DFT results

[HSE06 on r2SCAN geometries] a-InGaZnO4 cooled at a rate of 3 × 10¹² K/s, O atom (bonded to 2 In, 1 Ga and 1 Zn; 3.02 Å from the defect) at an O vacancy holding one H (charge +1; as H on metal; the missing O was bonded to 2 In and 1 Ga; nearest metals Ga at 1.9 Å, In at 2.0 Å, In at 2.4 Å, Ga at 3.3 Å and Zn at 3.4 Å) (remark: such values missed their lab check; a learned potential made the glass): quadrupole coupling C_Q of ¹⁷O = -2.72 MHz
[r2SCAN+rVV10] Si(001)-2×1 with all other surface sites capped by H, band of the Sn-Si stretch of SiH2 bonded to Cl and Sn (one mode per cell) at the reacting site after the step SiH2Cl2(g) → SiH2Cl* + Cl* (at the two atoms of one dimer (bare Si and bare Sn)), computational cell 2.4 nm² in area (remark: not checked against measurements; this method's intensities are noisy on Si and Ge, and weak ones by twofold or more; the product may have lower forms): infrared intensity (per cell, field normal to the surface) = 0.1 km/mol
[DFT-r2SCAN] amorphous In-Ga-Zn oxide (In:Ga:Zn = 2:1:1), O atom (bonded to 2 In and 2 Ga; to 1 In and 2 Ga without the defect; 3.03 Å from the defect) at interstitial H (charge -1; as a hydroxyl; nearest metals Ga at 2.5 Å, Ga at 2.6 Å, In at 2.8 Å, Ga at 3.1 Å and Ga at 3.1 Å) (remark: not checked against measurements; a learned potential made the glass; it may ionize in a larger cell; metals trap two of the electrons, and in HSE06 such forms are almost never as stable as charge +1; includes a lasting rearrangement of the glass; without the cell's charged background, about 0.2 eV higher per unit of positive charge; with the core hole its sign may differ): initial-state O 1s binding-energy shift (relative to its element's mean in the defect-free film) = -0.10 eV, initial-state O 1s binding-energy shift (relative to the same atom without the defect) = 0.01 eV
[r2SCAN+rVV10] unsupported ultrathin film of rutile-phase TiO2 (P42/mnm) consisting of 6 cation planes parallel to (101), (2×1) surface cell of 50 Å², 3 H2O adsorbed per side (remark: not checked against measurements): surface stress along the cell's 9.17 Å edge (positive if tensile) = -0.52 N/m, surface stress perpendicular to the cell's 9.17 Å edge (positive if tensile) = -0.44 N/m, magnitude of the shear surface stress along the cell's 9.17 Å edge = 0.09 N/m
[RPBE ΔSCF on r2SCAN+rVV10 geometries] clean NiSi(010) surface (indexed in Pnma with b as the shortest axis), surface Ni atom (bonded to 4 Si, and to Cl of the adsorbate; 0.2 Å above the adsorbate-free surface's top heavy atom) beside reacted AlMe2Cl (split into CH3AlCl (on Ni and Si) and CH3 (on Si)), areal coverage of 0.89 per square nanometer (remark: its lab check passed, but had no case like this; the thin slab distorts; the surface is metastable, as it has a lower form; other products may be lower): core-level Ni 2p3/2 binding-energy shift (relative to the substrate's own line) = -0.91 eV
[transition-state theory on ωB97M(2)//PBE0-D3(BJ)] the gas-phase reaction ZrEt4 + NH3 → ZrEt3(NH2) + C2H6 (remark: not checked against measurements; the barrier from the reactants' complex may be much higher): log10 of the rate per molecule in s⁻¹ under 100 Pa of the co-reactant (200 °C) = -1.1, log10 of the rate per molecule in s⁻¹ under 100 Pa of the co-reactant (300 °C) = -0.7, log10 of the rate per molecule in s⁻¹ under 100 Pa of the co-reactant (400 °C) = -0.3
[harmonic transition-state theory on rev-vdW-DF2] decomposition of surface-bound CHCCHCCH to surface-bound CHCCHCC and hydrogen adatom on Ru(0001) (remark: this method missed its lab check on barriers): log10 of the forward rate constant in s⁻¹ (200 °C) = 5.3, log10 of the forward rate constant in s⁻¹ (300 °C) = 6.7, log10 of the forward rate constant in s⁻¹ (400 °C) = 7.7, log10 of the backward rate constant in s⁻¹ (300 °C, per site at unit coverages) = 6.5
[PBE0-D3(BJ)] gas-phase reaction Hf(SiH3)(OMe)3 → Hf(OMe)3 + SiH3 (remark: not checked against measurements): bond dissociation enthalpy at 298 K = 272.1 kJ/mol, reaction entropy at 298 K and 1 bar = 182 J/(mol K)